{"compound": "Cu5PtNi2Co4", "space_group": "Pmm2", "method": "r²SCAN", "remark": "doubtful: it includes the strain energy of another functional's geometry", "mixing energy relative to Co4Ni3Cu5 and Co4Pt3Cu5 in the Pmm2 structure [meV per atom]": -2.552}